First-principles data

initially clean ZrN(100) after adsorption of 4.8 Br atoms per nm² (0.84 nm² cell) was studied in r2SCAN+rVV10, where its mean Bader charge before the modification (surface Zr bonded to 1 Br of the added atoms) equals 1.99 e, its mean Bader charge after the modification (surface Zr bonded to 1 Br of the added atoms) equals 2.21 e, its mean length of the intact back bonds to N before the modification (surface Zr bonded to 1 Br of the added atoms) equals 2.268 Å and its mean length of the intact back bonds to N after the modification (surface Zr bonded to 1 Br of the added atoms) equals 2.310 Å.